Calculated properties

1. InAs$_{1-x}$Sb$_{x}$ (x = 0.875)–InSb heterointerface (substrate: InSb(110)): HSE06+SOC (remark: a layer has next to no gap) CBM of InSb relative to InAs$_{0.125}$Sb$_{0.875}$ 0.228 eV, VBM of InAs$_{0.125}$Sb$_{0.875}$ relative to InSb -0.023 eV, calculated bandgap of InAs$_{0.125}$Sb$_{0.875}$ -0.127 eV, calculated bandgap of InSb 0.077 eV
2. GaAs$_{1-x}$Sb$_{x}$ (x = 0.75)–In$_{x}$Ga$_{1-x}$As (x = 0.3125) heterointerface (substrate: InP(001)): HSE06+SOC CBM of In$_{0.3125}$Ga$_{0.6875}$As relative to GaAs$_{0.25}$Sb$_{0.75}$ -0.594 eV, VBM of GaAs$_{0.25}$Sb$_{0.75}$ relative to In$_{0.3125}$Ga$_{0.6875}$As 0.549 eV, calculated bandgap of GaAs$_{0.25}$Sb$_{0.75}$ 0.634 eV, calculated bandgap of In$_{0.3125}$Ga$_{0.6875}$As 0.589 eV
3. GaAs0.375P0.625/Al0.375Ga0.625As0.0625P0.9375 on GaP(001): HSE06+SOC CBM of Al$_{0.375}$Ga$_{0.625}$As$_{0.0625}$P$_{0.9375}$ relative to GaAs$_{0.375}$P$_{0.625}$ -0.216 eV, VBM of GaAs$_{0.375}$P$_{0.625}$ relative to Al$_{0.375}$Ga$_{0.625}$As$_{0.0625}$P$_{0.9375}$ 0.472 eV, calculated bandgap of GaAs$_{0.375}$P$_{0.625}$ 1.890 eV, calculated bandgap of Al$_{0.375}$Ga$_{0.625}$As$_{0.0625}$P$_{0.9375}$ 2.146 eV
4. ZnS0.3125Se0.6875/Hg0.25Mg0.75S on ZnSe(001): HSE06+SOC CBM of Hg$_{0.25}$Mg$_{0.75}$S relative to ZnS$_{0.3125}$Se$_{0.6875}$ -0.409 eV, VBM of ZnS$_{0.3125}$Se$_{0.6875}$ relative to Hg$_{0.25}$Mg$_{0.75}$S 0.829 eV, calculated bandgap of ZnS$_{0.3125}$Se$_{0.6875}$ 2.459 eV, calculated bandgap of Hg$_{0.25}$Mg$_{0.75}$S 2.879 eV
5. LaScO$_{3}$–La$_{0.5}$Bi$_{0.5}$Sc$_{0.25}$In$_{0.75}$O$_{3}$ heterointerface (substrate: La$_{0.5}$Bi$_{0.5}$Sc$_{0.25}$In$_{0.75}$O$_{3}$(001)): a dielectric-dependent hybrid+SOC (remark: this method failed a lab check: barrier for electrons) CBM of La$_{0.5}$Bi$_{0.5}$Sc$_{0.25}$In$_{0.75}$O$_{3}$ relative to LaScO$_{3}$ -1.452 eV
6. Al0.375Ga0.625N/In0.1875Al0.8125N on In0.1875Al0.8125N(0001): HSE06+SOC CBM of In$_{0.1875}$Al$_{0.8125}$N relative to Al$_{0.375}$Ga$_{0.625}$N -0.106 eV, calculated bandgap of Al$_{0.375}$Ga$_{0.625}$N 3.871 eV
7. GaAs$_{1-x}$Sb$_{x}$ (x = 0.6875)–In$_{0.6875}$Al$_{0.3125}$As$_{0.875}$Sb$_{0.125}$ heterointerface (substrate: GaAs$_{0.3125}$Sb$_{0.6875}$(001)): HSE06+SOC CBM of In$_{0.6875}$Al$_{0.3125}$As$_{0.875}$Sb$_{0.125}$ relative to GaAs$_{0.3125}$Sb$_{0.6875}$ -0.290 eV, VBM of GaAs$_{0.3125}$Sb$_{0.6875}$ relative to In$_{0.6875}$Al$_{0.3125}$As$_{0.875}$Sb$_{0.125}$ 0.443 eV, calculated bandgap of GaAs$_{0.3125}$Sb$_{0.6875}$ 0.605 eV, calculated bandgap of In$_{0.6875}$Al$_{0.3125}$As$_{0.875}$Sb$_{0.125}$ 0.758 eV
8. LaScO$_{3}$–PbSnO$_{3}$ heterointerface (substrate: LaScO$_{3}$(001)): a dielectric-dependent hybrid+SOC (remark: this method failed a lab check: barrier for electrons) CBM of PbSnO$_{3}$ relative to LaScO$_{3}$ -2.502 eV
9. La$_{0.5}$Y$_{0.5}$Ga$_{0.75}$Lu$_{0.25}$O$_{3}$–BiScO$_{3}$ heterointerface (substrate: La$_{0.5}$Y$_{0.5}$Ga$_{0.75}$Lu$_{0.25}$O$_{3}$(001)): a dielectric-dependent hybrid+SOC (remark: this method failed a lab check: barrier for electrons) CBM of BiScO$_{3}$ relative to La$_{0.5}$Y$_{0.5}$Ga$_{0.75}$Lu$_{0.25}$O$_{3}$ -1.491 eV
10. ZnO–Mg$_{0.0625}$Cd$_{0.25}$Zn$_{0.6875}$O heterointerface (substrate: ZnO(0001)): HSE06+SOC CBM of Mg$_{0.0625}$Cd$_{0.25}$Zn$_{0.6875}$O relative to ZnO -0.462 eV, calculated bandgap of ZnO 2.472 eV, calculated bandgap of Mg$_{0.0625}$Cd$_{0.25}$Zn$_{0.6875}$O 1.968 eV
11. β-Al0.5In0.25Ga1.25O3/β-AlIn0.25Ga0.75O3 on β-Al0.5In0.25Ga1.25O3(001): a dielectric-dependent hybrid+SOC CBM of β-AlIn$_{0.25}$Ga$_{0.75}$O$_{3}$ relative to β-Al$_{0.5}$In$_{0.25}$Ga$_{1.25}$O$_{3}$ 0.336 eV, calculated bandgap of β-Al$_{0.5}$In$_{0.25}$Ga$_{1.25}$O$_{3}$ 5.105 eV, calculated bandgap of β-AlIn$_{0.25}$Ga$_{0.75}$O$_{3}$ 5.646 eV
12. Ge–Si$_{0.59375}$Ge$_{0.3125}$Sn$_{0.09375}$ heterointerface (substrate: Si$_{0.875}$Sn$_{0.125}$(001)): HSE06+SOC CBM of Si$_{0.59375}$Ge$_{0.3125}$Sn$_{0.09375}$ relative to Ge -0.232 eV, VBM of Ge relative to Si$_{0.59375}$Ge$_{0.3125}$Sn$_{0.09375}$ 0.407 eV, calculated bandgap of Ge 0.694 eV, calculated bandgap of Si$_{0.59375}$Ge$_{0.3125}$Sn$_{0.09375}$ 0.869 eV
13. KNbO$_{3}$–SrZrO$_{3}$ heterointerface (substrate: KTaO$_{3}$(001)): a dielectric-dependent hybrid+SOC (remark: this method failed a lab check: barrier for electrons) CBM of SrZrO$_{3}$ relative to KNbO$_{3}$ 2.581 eV
14. Cd0.9375Mg0.0625S/MgS0.25Se0.5625Te0.1875 on Cd0.125Mg0.875Se(001): HSE06+SOC CBM of MgS$_{0.25}$Se$_{0.5625}$Te$_{0.1875}$ relative to Cd$_{0.9375}$Mg$_{0.0625}$S 1.128 eV, VBM of Cd$_{0.9375}$Mg$_{0.0625}$S relative to MgS$_{0.25}$Se$_{0.5625}$Te$_{0.1875}$ -0.251 eV, calculated bandgap of Cd$_{0.9375}$Mg$_{0.0625}$S 2.134 eV, calculated bandgap of MgS$_{0.25}$Se$_{0.5625}$Te$_{0.1875}$ 3.011 eV
15. GaAs–In$_{0.125}$Al$_{0.1875}$Ga$_{0.6875}$As$_{0.875}$P$_{0.125}$ heterointerface (substrate: GaAs(001)): HSE06+SOC CBM of In$_{0.125}$Al$_{0.1875}$Ga$_{0.6875}$As$_{0.875}$P$_{0.125}$ relative to GaAs 0.100 eV, VBM of GaAs relative to In$_{0.125}$Al$_{0.1875}$Ga$_{0.6875}$As$_{0.875}$P$_{0.125}$ 0.113 eV, calculated bandgap of GaAs 1.304 eV, calculated bandgap of In$_{0.125}$Al$_{0.1875}$Ga$_{0.6875}$As$_{0.875}$P$_{0.125}$ 1.517 eV
16. Al$_{x}$Ga$_{1-x}$As (x = 0.4375)–In$_{0.25}$Al$_{0.75}$As$_{0.5625}$P$_{0.4375}$ heterointerface (substrate: GaAs(001)): HSE06+SOC CBM of In$_{0.25}$Al$_{0.75}$As$_{0.5625}$P$_{0.4375}$ relative to Al$_{0.4375}$Ga$_{0.5625}$As -0.235 eV, VBM of Al$_{0.4375}$Ga$_{0.5625}$As relative to In$_{0.25}$Al$_{0.75}$As$_{0.5625}$P$_{0.4375}$ 0.322 eV, calculated bandgap of Al$_{0.4375}$Ga$_{0.5625}$As 1.916 eV, calculated bandgap of In$_{0.25}$Al$_{0.75}$As$_{0.5625}$P$_{0.4375}$ 2.003 eV